Simulation summary

Calculations on a copper–boron defect pair (Cu_i–B_Si) in diamond cubic Si (charge 0, C3v symmetry, local vibrational mode: the only one found about its light atoms) with HSE06 at r²SCAN's lattice (remark: further local modes may be missing) yield a harmonic wavenumber (64-site cell, one k-point) of 682 cm-1.
With PBEsol, we obtain for the band of the bend of CH bonded to two C (mixed with the motion of the slab's own bonds; the 7th highest in wavenumber of 7 such; one mode per cell) at the reacting site after the step O-H* + SiPh(OMe)3 → O-SiPh(OMe)2* + MeOH on hydroxylated (101) face of α-cristobalite SiO2 with 4.9 OH nm⁻² present as single silanols (1.6 nm² cell) (remark: such values missed their lab check in r2SCAN+rVV10; the product may have lower forms; less sure, as it couples to atoms that were held) a harmonic wavenumber of 691 cm-1.
With r²SCAN+rVV10, we obtain for the band of the N-H stretch of weakly hydrogen-bonded NH bonded to Hf and Si (one mode per cell) at the reacting site after the step N-H* + Hf(NMe2)4 → N-Hf(NMe2)3* + HNMe2 on β-Si3N4(0001) with NH2 and NH coverages of 6.0 and 6.0 nm⁻² (1.5 nm² cell) (remark: such values missed their lab check in r2SCAN+rVV10; the product may have lower forms) a harmonic wavenumber of 3524 cm-1 and a harmonic wavenumber with D in place of H of 2575 cm-1.